evGW0 from r²SCAN run on wurtzite AlAs (P63mc) finished: minimum vertical QP gap in eigenvalue-only self-consistent GW with fixed W (evGW0) = 2.98 eV; vs measured: AlAs (F-43m): smallest direct gap = 3.13 eV (Gamma-Gamma)
r²SCAN+rVV10, for the best-conducting or the mean polarisation run on K3Ba2Bi5O15 (R-3m) finished: ħω_p of the lowest plasmon (most conductive polarisation or polarisation average) = 1.57 eV
anisotropic Eliashberg theory in PBEsol run on Tc9Ni (P21/m) finished: superconducting critical temperature T_c (anisotropic Migdal–Eliashberg) = 4.8 K
anisotropic Eliashberg theory in r²SCAN run on Cu3AgBe2 (Imm2), spin-orbit: if heavy finished: r2SCAN superconducting critical temperature from the anisotropic Eliashberg equations with any spin–orbit coupling (SOC) correction applied = 0.2 K
DFT-r2SCAN run on Sr2InO(OH)3 (P3m1) finished: mass density = 3.59 g/cm³, atomisation energy per atom = 4.28 eV/atom
strained cells' stresses (r²SCAN+rVV10) run on CdAsP (I2_12_12_1), temperature: 600, bands: hse06, carriers: electrons, doping: 19 finished: longitudinal elastic constant supplied to AMSET = 85 GPa
DFT-r2SCAN run on Ca4YScN4 (P-3m1) finished: mass density = 3.07 g/cm³, decomposition energy (negative if stable) = 59 meV atom⁻¹, atomisation energy per atom = 4.87 eV/atom, density of states at the Fermi level = 0.14 per eV per atom
DFT-r2SCAN run on wolframite-type GaTaO4 (P2/c) finished: a-axis lattice thermal conductivity at 300 K (r2SCAN, phonon BTE) = 10.02 W/(m·K), b-axis lattice thermal conductivity at 300 K from the Boltzmann transport equation with r2SCAN = 6.74 W/(m·K), lattice contribution to the c-axis thermal conductivity at 300 K from Boltzmann transport theory at the r2SCAN level = 11.57 W/(m·K), thermal-conductivity-weighted median phonon mean free path at 300 K from r2SCAN BTE calculations = 40.7 nm, average LTC at 300 K excluding isotope scattering, from r2SCAN Boltzmann transport calculations = 9.47 W/(m·K), 4ph scattering rate Γ_4ph normalised by the total rate for heat-carrying modes at 300 K (BTE with r2SCAN force constants) = 3.5 %
DFT-r2SCAN run on Pa2Si2O9 (Pmmn) finished: mass density = 5.64 g/cm³, decomposition energy (negative if stable) = 15 meV atom⁻¹, atomisation energy per atom = 7.12 eV/atom
r²SCAN+rVV10 run on alpha-TiNI (Pmmn) finished: bulk modulus B_0 = 48 GPa
r²SCAN+U run on MgCoMnF6 (P4_2nm), temperature: 300 finished: four-phonon scattering fraction for heat-carrying modes at 300 K from the Boltzmann transport equation with r2SCAN+U = 10.7 %, MFP above which phonons contribute half of κ_L at 300 K from the Boltzmann transport equation with r²SCAN+U = 21.5 nm
DFT-r2SCAN run on Pb8NiSi6O21 (R-3c) finished: bulk modulus B_0 = 53 GPa